Simulation summary

| formula | space group | method | remark | heat of formation [eV atom⁻¹] |
|---|---|---|---|---|
| InGa2AlP4 | Pm, #6 | LDA | - | -0.39 |
| Ti3Co3GeSi2 | P-6, #174 | MACE-MPA-0 (machine-learned potential) | - | -0.73 |
| Ba2OsAlO6 | Fm-3m, #225 | LAK | not the ground state; doubtful: a missing or small moment may come from starting with too little spin, or none | -2.49 |
| ScGa2In3N6 | Cm, #8 | PBEsol | - | -0.44 |